Simulation summary

According to r2SCAN, the Mn-Ni-Pd compound Mn$_{2}$NiPd$_{9}$ [P4/mmm] has a hull distance of 22 meV atom⁻¹, a N(E$_{F}$) of 0.84 per eV per atom and a Sommerfeld parameter γ from the bare DOS at E$_{F}$ of 23.6 mJ/(mol K²).
At the r2SCAN+U shifted to the HSE06 gap level, strontium lanthanum chromium oxide (Sr$_{3}$LaCr$_{2}$O$_{8}$) [Amm2] shows an absorption coefficient at 589 nm from direct transitions of 29 per μm.
According to r2SCAN+SOC, the Co-Sn compound Co$_{3}$Sn$_{4}$ [R-3m] has a magnetocrystalline anisotropy constant of -1.64 MJ/m³ and a magnetic anisotropy energy (MAE) of -0.44 meV per magnetic atom.
According to r2SCAN, HfIr3Zn2 [Cmmm] has an electric field gradient V$_{zz}$ at Hf of -2.29 ×10²¹ V/m², a magnitude of C$_{Q}$(Hf) of 186 MHz and a highest pure quadrupole resonance frequency of hafnium of 36.6 MHz.
According to r2SCAN, the Ir-Pt compound IrPt [R-3m] has an electric field gradient V$_{zz}$ at Ir of 3.31 ×10²¹ V/m², a η$_{Q}$(Ir) of 0.00, a magnitude of C$_{Q}$(Ir) of 65.3 MHz, a highest pure quadrupole resonance frequency of iridium of 32.7 MHz, an electric field gradient V$_{zz}$ at Pt of 2.00 ×10²¹ V/m² and a η$_{Q}$(Pt) of 0.00.
According to r2SCAN+rVV10 with HSE06 band edges, Bi$_{2}$O$_{2}$Se(112) grown on InGaO$_{3}$(0001) (remark: this method missed its lab check) has an E$_{c}$(Bi$_{2}$O$_{2}$Se) - E$_{c}$(InGaO$_{3}$) of -0.49 eV.
According to r2SCAN, calcium aluminum germanide (Ca$_{3}$AlGe$_{2}$) [Pnma] has a N(E$_{F}$) of 0.13 per eV per atom and a Sommerfeld parameter γ from the bare DOS at E$_{F}$ of 1.86 mJ/(mol K²).
According to r2SCAN+rVV10, sodium barium neptunium selenide (Na$_{3}$Ba$_{2}$NpSe$_{6}$) [C2/m] has a hull distance of 70 meV atom⁻¹.
According to r2SCAN, the Y-Ni-Au-Ga compound Y$_{2}$NiAuGa$_{4}$ [Amm2] has an electric field gradient V$_{zz}$ at Au of 11.5 ×10²¹ V/m² and a η$_{Q}$(Au) of 0.15.
At the r2SCAN level, the Ca-Au-Pb compound Ca$_{2}$Au$_{2}$Pb [P4/mbm] shows an electric field gradient V$_{zz}$ at Au of 23.8 ×10²¹ V/m² and a η$_{Q}$(Au) of 0.27.
At the r2SCAN level, Ca3Rh2Ge3O12 [Ia-3d] (at 300 K) shows an ω at 50% κ$_{ph}$ accumulation (100 nm grains) of 87 1/cm and an ω at 90% κ$_{ph}$ accumulation (100 nm grains) of 204 1/cm.
According to r2SCAN, LaAu [Cmcm] has an electric field gradient V$_{zz}$ at Au of 18.3 ×10²¹ V/m² and a η$_{Q}$(Au) of 0.42.
According to r2SCAN+rVV10, Au-197 Moessbauer spectrometry of barium gold antimonide (BaAu$_{4}$Sb$_{4}$) [P4$_{2}$/n] has an Au quadrupole splitting of 3.00 mm/s, an electric field gradient V$_{zz}$ at Au of 25.1 ×10²¹ V/m² and a η$_{Q}$(Au) of 0.91.
According to r2SCAN, the Y-Hf-Ir-Ga compound Y$_{2}$HfIr$_{4}$Ga$_{3}$ [P-4m2] has an elastic anisotropy index Aᵁ of 3.8.
At the r2SCAN+rVV10 level, the Mössbauer signal from 193Ir nuclei in IrBi₂ [#14] shows an Ir quadrupole splitting of 1.81 mm/s, an electric field gradient V$_{zz}$ at Ir of 11.3 ×10²¹ V/m² and a η$_{Q}$(Ir) of 0.49.
According to r2SCAN+rVV10, Cs$_{2}$Hg$_{2}$GeI$_{4}$ [I4/mmm] has an electric field gradient V$_{zz}$ at Hg of -9.34 ×10²¹ V/m² and a η$_{Q}$(Hg) of 0.00.